When Zr2TaSe4STe (Cm, No. 8) is calculated with r²SCAN+D3(BJ), the electronic density of states near the Fermi level (within about 0.4 eV) is 0.371 states/eV per atom, the Voigt–Reuss–Hill shear modulus is 23.25 GPa, the polycrystalline Young's modulus (Hill) is 56.53 GPa, the mixing energy relative to Zr2TaSe5Te and Zr2TaS5Te in the Cm structure is 2.655 meV atom⁻¹ and the Poisson's ratio (Voigt–Reuss–Hill average) is 0.216.